DFT results

[r2SCAN+rVV10] beta-Si3N4 (0001) surface, 6.0 NH2/nm² + 6.0 NH/nm², reaction N-H* + SiH2I2 → N-SiH2I* + HI (first ligand exchange), in-plane supercell area 1.50 nm²: length of the new Si-N bond in the product = 1.68 Å